PET-OMat-S+D3(BJ) (machine-learned potential) gives half-Heusler LiZnN (ε_[111] = -1%, uniaxial) an energy relative to the unstrained cell of 0.601 meV/atom and a uniaxial stress, positive in tension of -2.001 GPa.